{"compound": "α-quartz SiO2(10-10) with 7.6 vicinal silanols per nm²", "system": "surface O atom (bonded to H and Si, and to In of the adsorbate; donating an H bond to O; level with the adsorbate-free surface's top heavy atom) beside intact adsorbed InMe3, coverage 0.76 per nm²", "method": "HSE06 ΔSCF on r2SCAN+rVV10 geometries", "remark": "its lab check passed, but had no case like this", "O 1s binding energy (referenced to the vacuum level of the adsorbate-free surface, calibrated to one measured line) [eV]": 538.34, "binding energy offset of the oxygen 1s photoemission peak from the substrate's own peak [eV]": 0.25}
{"compound": "InP (F-43m) with a substitutional calcium concentration of 1.2×10²¹ cm⁻³ (6.25% of the indium sublattice)", "system": "ordered neutral dopants, r2SCAN+rVV10 lattice parameters of the pristine host, spin-orbit coupling neglected", "method": "LAK on r2SCAN geometries", "remark": "not checked against measurements", "hole Fermi energy Ev − EF of the undoped host at equal hole density in the rigid-band approximation [eV]": 0.258, "electronic density of states at EF from the undoped band structure, held rigid with the same number of valence band holes [per eV per cm³]": 7.5e+21}
{"compound": "gas-phase dissociation Cr(CO)5(CNMe) → Cr(CO)5 + CNMe", "system": "CNMe: methyl isocyanide", "method": "B2GP-PLYP-D3(BJ)//ωB97X-D3(BJ)", "remark": "not checked against measurements", "bond dissociation energy (BDE) at 0 K [eV]": 2.29}
{"compound": "monoclinic hafnium dioxide", "space_group": "No. 14", "system": "scandium replacing hafnium next to titanium replacing hafnium, charge 0, spin 1/2, about C1 symmetry, nucleus: O with 3 Hf at 2.05 to 2.20 Å, 2.6 Å from the atom with the most spin", "method": "DD-PBE0 on HSE06 geometries", "remark": "a lower, rearranged state exists", "isotropic hyperfine parameter a for ¹⁷O [MHz]": -16.6, "A_dip(¹⁷O) (A∥ = A_iso + 2A_dip) [MHz]": -15.8, "CQ(¹⁷O) [MHz]": -2.02, "atomic spin population (Voronoi partitioning) [electrons]": 0.092}
{"compound": "β-Si3N4(10-10) (bare, then 2 N exchanged for 3 O, 3.0/nm²)", "system": "recoil ejection of SiO from the surface, SiO (bridging ligands included) kicked normal to and out of the surface, 2 Si-N, 1 Si-O and 1 O-Si bonds to the surface, Si lying 0.88 Å below the top atom, 1.32 nm² lateral cell, 0 K", "method": "r2SCAN molecular dynamics", "remark": "not checked against measurements; it passes close to another atom; the threshold for a recoil of one of its atoms alone could be quite different", "threshold recoil energy at which the Si leaves as SiO2 [eV]": 13.5}
{"compound": "hydroxylated (010) surface of β-Ga2O3, with terminal and bridging OH at 5.8 and 5.8 nm⁻² respectively", "system": "etch step *Ga + *OH + HF(g) + H2O(g) → *Ga-F + H2O(g) + H2O(g) (HF turning OH into H2O, with H2O as the proton's relay), simulation box with 1.37 nm² in-plane area", "method": "r2SCAN+rVV10", "remark": "the saddle covers only a later part of the step; charges from the smooth valence density", "partial charge (Bader) on the reacting fluorine at the transition state [e]": -0.79}
{"compound": "InGaZnO4", "space_group": "P2/m", "system": "N on O's site next to N on O's site, Ga and Zn ordered in rows, charge +2, spin 1, on the O site with 2 Ga and 2 Zn at a mean 1.99 Å and the O site with 3 In and 1 Zn at a mean 2.12 Å, about C1 symmetry, nucleus: Zn with 3 O at 1.89 to 2.02 Å and 2 N at 2.01 to 2.19 Å, 2.01 Å from the atom with the most spin", "method": "PBEsol on HSE06 geometries", "remark": "the ground state is unsure; the isotropic part lacks core polarization", "⁶⁷Zn Fermi contact parameter a [MHz]": -6.05, "⁶⁷Zn anisotropic hyperfine constant b (A∥ = a + 2b) [MHz]": 3.22}
{"compound": "monoclinic zirconium oxide", "system": "fluorine replacing oxygen next to lanthanum replacing zirconium, charge +1, spin 1/2, on the O site with 3 Zr at a mean 2.09 Å, about C1 symmetry, nucleus: Zr with 7 O at 2.03 to 2.47 Å, 2.06 Å from the atom with the most spin", "method": "DD-PBE0 on HSE06 geometries", "remark": "a lower, rearranged state exists; the isotropic part lacks core polarization", "axial hyperfine parameter b of ⁹¹Zr (defined by A∥ = a + 2b) [MHz]": 0.81}
{"compound": "gas-phase protolysis NbCp(CO)4 + HCl → NbCl(CO)4 + CpH", "method": "ωB97M-V//ωB97X-D3(BJ)", "Eckart transmission coefficient for the highest-energy transition state at 100 °C": 1.1, "Eckart transmission coefficient for the highest-energy transition state at 200 °C": 1, "Eckart transmission coefficient for the highest-energy transition state at 300 °C": 1, "Eckart transmission coefficient for the highest-energy transition state at 400 °C": 1}
{"compound": "Cu(100) (clean surface)", "system": "Co atom (in C6H5CoO; bonded to 6 C, and to 4 Cu of the surface) of the adsorbed product of the step CoCp(CO)2 → Co(C5H5)(CO)* + CO*, θ = 0.99 nm⁻²", "method": "r2SCAN ΔSCF on r2SCAN+rVV10 geometries", "remark": "not checked against measurements; the product may have lower forms; less sure for a transition metal in a compound", "core-level Co 2p3/2 binding-energy shift (relative to Co bonded to 7 C in gaseous CoCp(CO)2, after adding the adsorbate-free surface's work function) [eV]": -3.20, "initial-state part of the Co 2p3/2 shift (relative to Co bonded to 7 C in gaseous CoCp(CO)2, after adding the adsorbate-free surface's work function) [eV]": -0.01, "final-state (screening) part of the Co 2p3/2 shift (relative to Co bonded to 7 C in gaseous CoCp(CO)2, after adding the adsorbate-free surface's work function) [eV]": -3.19}
{"compound": "Y2O3 (bixbyite), (111) surface, no adsorbates", "system": "reaction Y* + 3 CH3SH(g) → Y vacancy holding 3 H + Y(SCH3)3(g) at a top Y atom (originally bonded to 5 O), periodic surface cell, 1.94 nm² in area", "method": "RPBE//r2SCAN+rVV10", "remark": "r2SCAN+rVV10 missed its lab check on which materials etch", "net reaction energy per atom removed [eV]": 2.01}
{"compound": "4H-SiC", "space_group": "P63mc", "system": "S on C's site next to interstitial N, 4H polytype, charge +1, C1 symmetry, local vibrational mode: the highest of 2 found about its light atoms, an asymmetric C-N-Si stretch", "method": "RPBE at r2SCAN's lattice", "harmonic frequency ω [cm^-1]": 1288}
{"compound": "zirconium mononitride", "space_group": "No. 225", "system": "stretched along [111] with all other stress components relaxed to a constant 2 GPa hydrostatic tension, stress and strain in excess of their hydrostatic values", "method": "r²SCAN", "tensile Cauchy stress σ at a strain of 15% [GPa]": 46.7, "tensile Cauchy stress σ at a strain of 17.5% [GPa]": 53.6}
{"compound": "wurtzite ZnS containing 16.7 at.% cadmium relative to total cations", "system": "cell and ions relaxed to zero stress, single Zn40Cd8S48 SQS cell", "method": "PBEsol", "remark": "not checked against measurements", "cell parameter a [Å]": 3.837, "cell length c [Å]": 6.289}
{"compound": "a single Ag adatom on Mo(110) under 1.5% of biaxial tension", "method": "r2SCAN+rVV10", "d_min(adatom–Mo) at the saddle point of the lowest-energy hopping path [Å]": 2.70, "Δz from the clean surface's topmost atom, at the saddle point of the hop with the lowest activation energy [Å]": 2.26, "net Bader charge at the saddle point of the lowest-energy hopping path [e]": -0.23, "absolute Hirshfeld spin moment of the adatom at the saddle point of the easiest hop [μB]": 0.00}
{"compound": "a-SnO2 with interstitial H", "system": "realization no. 2 of the 156-atom cell", "method": "HISS + transition-state theory with r2SCAN prefactors", "remark": "a learned potential made the glass; the activation energy is too high, to judge by measurements on In-Ga-Zn oxides", "log10 of the defect diffusion coefficient in cm²/s for charge state +1 at 100 °C": -24.9, "log10 of the defect diffusion coefficient in cm²/s for charge state +1 at 200 °C": -19.8, "log10 of the defect diffusion coefficient in cm²/s for charge state +1 at 300 °C": -16.5, "log10 of the defect diffusion coefficient in cm²/s for charge state +1 at 400 °C": -14.1}
{"compound": "AlN(10-10) surface with every topmost Al capped by one OH and every topmost N by one H", "system": "F atom (in F5W; bonded to W; one of 5 alike) of the adsorbed product of the step O-H* + WF6 → O-WF5* + HF, θ = 1.08 nm⁻²", "method": "PBEsol ΔSCF on r2SCAN+rVV10 geometries", "remark": "its lab check passed, but had no case like this; the surface is metastable, as it has a lower form; the product may have lower forms", "F 1s binding energy (referenced to the vacuum level of the adsorbate-free surface, calibrated to one measured line) [eV]": 690.81}
{"compound": "ordered Mg0.5Zn0.5Se", "space_group": "No. 115", "system": "platinum replacing zinc, alloy with an ordered atomic arrangement", "method": "DD-RSH-CAM", "remark": "spin-orbit coupling matters here, and is left out; less sure for a partly filled d or f shell; a charge may not be stable", "transition level ε(+/2+) measured from the VBM [eV]": 0.05, "transition level ε(+/2+) measured down from the CBM [eV]": 3.71}
{"compound": "reaction of adsorbed CH3OH with adsorbed F to give adsorbed CH3O and adsorbed HF on Ru(0001) pre-covered with 11.8 F atoms per nm²", "system": "slab area 1.02 × 10⁻¹⁴ cm² per cell", "method": "rev-vdW-DF2", "remark": "this method missed its lab check on clean surfaces' barriers; an adsorbed state may be short-lived; only an estimate, as no saddle converged", "Ea of the reverse step, with the products adsorbed apart as the reference [eV]": 1.25}
{"compound": "Ta(110) (clean surface)", "system": "Si atom (in SiH; bonded to H, and to 4 Ta of the surface) of reacted SiH2I2 (split into SiH (on Ta), H (on Ta) and 2 × I (on Ta)), θ = 0.81 nm⁻²", "method": "RPBE ΔSCF on r2SCAN+rVV10 geometries", "remark": "its lab check passed, but had no case like this; other products may be lower", "Si 2p3/2 core-level binding energy (CLBE, Fermi-level reference, aligned to one measured peak) [eV]": 98.37}
{"compound": "amorphous multicomponent oxide with In, Ga and Zn cations in a mole ratio of 1:3:6", "system": "Zn atom (bonded to 3 O; to 4 O without the defect; 2.71 Å from the defect) at an O vacancy holding one H (charge +1; as H on metal; the missing O was bonded to 4 Zn; nearest metals Zn at 1.8 Å, Zn at 2.1 Å, Zn at 2.7 Å, Zn at 2.8 Å and Ga at 3.5 Å)", "method": "r²SCAN", "remark": "not checked against measurements; a learned potential made the glass; without the cell's charged background, about 0.2 eV higher per unit of positive charge; with the core hole its sign may differ", "initial-state zinc 1s core-electron binding energy minus its mean value in the film without defects [eV]": 0.73, "change in the atom's initial-state Zn 1s binding energy on introducing the defect [eV]": 0.68}
{"compound": "bare Co(0001)", "system": "O atom (bonded to O, and to Co of the surface; one of 2 alike) of intact adsorbed O3, coverage 1.19 per nm²", "method": "r2SCAN+rVV10", "remark": "at best metastable, as a reacted form is lower", "d(O–O) [Å]": 1.39, "adsorbate–substrate bond distance d(O–Co) [Å]": 1.82, "height along the surface normal, measured from the adsorbate-free slab's topmost heavy atom [Å]": 2.0}
{"compound": "As substituting for Si at the Σ9 (221)[1-10] symmetric tilt grain boundary in diamond-cubic Si", "system": "substitutional on Si, 0.7 Å off the boundary plane, supercell charge +1, area per solute 1.33 nm²", "method": "r²SCAN", "remark": "not checked against measurements; no finite-size charge correction", "dopant or impurity segregation energy, bulk Si substitutional site as zero (negative if trapped) [eV]": -0.05}
{"compound": "the reaction Mo(NH3)(CO)5* → Mo(CO)5* + NH3* on Mo/N-terminated β-Mo2N(001)", "method": "harmonic transition-state theory on rev-vdW-DF2", "remark": "this method missed its lab check on barriers; only an estimate, as no saddle converged; further bonds break past the saddle", "log10(kf/s⁻¹) at 200 °C": 3.0, "log10(kf/s⁻¹) at 300 °C": 4.9, "log10(kf/s⁻¹) at 400 °C": 6.2}
{"compound": "reaction Ni(iPr-amd)2* → Ni(iPr-amd)* + iPr-amd* on Ni/Si-terminated NiSi(111) precovered with 3.9 Cl per nm²", "system": "1.54 nm² cell, iPr-amd: N,N'-diisopropylacetamidinate", "method": "RPBE//rev-vdW-DF2", "remark": "the saddle has no imaginary mode on a rigid slab; the layer rearranges into a higher form than its reference, and a lower one may exist; the search may have missed a lower arrangement of the layer", "transition-state level on the energy profile, with the gas-phase reactant as zero [eV]": 2.80}
{"compound": "In2O3 (cubic, Ia-3) with a substitutional Se content of 9.5×10²⁰/cm³ (2.08% of O lattice sites)", "system": "periodic dopants in charge state q = 0, undoped lattice parameters from r2SCAN, w/o SOC", "method": "HSE06 on r2SCAN geometries", "remark": "not checked against measurements", "calculated mean energy of the Se p in-gap level relative to the valence band maximum [eV]": 0.61, "calculated minimum energy of the Se p in-gap band above the VBM [eV]": 0.35, "calculated top of the Se p level in the gap, above the valence band edge [eV]": 0.87, "occupation of the in-gap Se p state [%]": 100, "Se share of the in-gap Se p level [%]": 31}
{"compound": "In at the coincidence interface of Cu(111) with N-terminated wurtzite AlN(000-1)", "system": "one solute atom per 0.72 nm², matched at 13:9 surface cells, rotated by 13.9°, AlN strained by -2.2% and -2.2%", "method": "PBEsol", "remark": "the same calculation in r2SCAN missed its lab check; an idealized interface, with no sites tried inside the AlN; the cell's two interfaces act on each other across the thin layer; the fracture surfaces are metastable; the conductor would break within itself first", "Rice-Wang change in cleavage work per impurity atom (negative when embrittling), impurity left on the Cu side of the cleaved interface [eV]": -0.46}
{"compound": "otherwise uncovered (10-10) surface of GaN", "system": "reaction H* + H* → H2(g) (recombinative desorption) at two top atoms that face each other across a trough (Ga-H and N-H), slab model with a 1.32 nm² lateral cell", "method": "transition-state theory on ωB97M-V//r2SCAN+rVV10", "remark": "r2SCAN+rVV10 missed its lab check on barriers", "log10 of k in 1/s for the activated step at a temperature of 700 °C": 5.2, "log10 of k in 1/s for the activated step at a temperature of 900 °C": 6.5, "log10 of k in 1/s for the activated step at a temperature of 1100 °C": 7.5}
{"compound": "amorphous SiO_x network with stoichiometry x = 1.5 (represented by Si44O66)", "system": "reaction Si-Si + HCl → Si-Cl + H-Si of one molecule with one Si-Si bond, minimum encountered when sampling such bonds", "method": "r2SCAN on r2SCAN+rVV10 geometries", "remark": "the same calculation in r2SCAN+rVV10 missed its lab check on reaction energies; the glass is a bond-switching model", "E(product) − E(empty glass) − E(free molecule) [eV]": -0.88}
{"compound": "intermediate in the gas-phase ligand-exchange reaction TaF5 + In(CH3)3 → Ta(CH3)F4 + In(CH3)2F", "system": "singlet state, old and new bonds both present", "method": "r2SCAN-D4//ωB97X-D3(BJ)", "remark": "not checked against measurements", "H(298 K) − ΣH(free reactants, 298 K) [kJ mol⁻¹]": -75.4}
{"compound": "pristine α-Al2O3(1-102)", "system": "O atom (bonded to H and C, and to Al of the surface; donating an H bond to O) of intact adsorbed MeOH, θ = 0.82 nm⁻²", "method": "PBEsol ΔSCF on r2SCAN+rVV10 geometries", "O 1s binding energy (referenced to the vacuum level of the adsorbate-free surface, calibrated to one measured line) [eV]": 538.71, "binding energy offset of the oxygen 1s photoemission peak from the substrate's own peak [eV]": 2.58}
{"compound": "formation of CH2* and O* from HCHO* on the Ir(111) slab with Cp preadsorbed at a surface density of 1.9 nm⁻²", "system": "slab area 1.61 × 10⁻¹⁴ cm² per cell", "method": "rev-vdW-DF2", "remark": "this method missed its lab check on clean surfaces' barriers; an adsorbed state may be short-lived; the layer has a lower arrangement that the search missed", "Ea of the reverse step, with the products adsorbed apart as the reference [eV]": 1.16}